formula & case & method & remark & coverage-averaged reaction energy, 0 → this coverage [eV] \\
\hline
Ge(100)-(2×1) whose dimer atoms each bear one Cl, after 3.1 O per nm² have adsorbed & reaction H2O(g) → O(surface) + H2(g), 1.28 nm² surface cell & HSE06//r²SCAN+rVV10 & r2SCAN+rVV10 missed its lab check on metals; a rebuilt layer, which a real surface needn't reach & 0.41 \\